{"compound": "LiI", "space_group": "Fm-3m", "system": "-1% biaxial strain in the (001) plane", "method": "GW (G0W0 from PBE)", "theoretical minimum direct energy gap [eV]": 6.164, "expt.": "unstrained LiI (Fm-3m): band gap = 6.0 eV"}
{"compound": "trigonal Au2BiO4Sc", "space_group": "#164", "system": "+1.5% biaxial strain in the (0001) plane, other dimensions held", "method": "HSE06", "theoretical minimum direct energy gap [eV]": 3.008}
{"compound": "rhombohedral ordered AlP0.5As0.5", "space_group": "#160", "system": "+1.5% biaxial strain in the (0001) plane", "method": "GW (G0W0 from PBE)", "theoretical minimum direct energy gap [eV]": 2.812}
{"compound": "CuAu-ordered InGaP2", "space_group": "P-4m2", "method": "PBE0@PBE", "theoretical minimum direct energy gap [eV]": 2.431, "expt.": "Ga0.5In0.5P (alloy, F-43m): band gap = 1.98 eV"}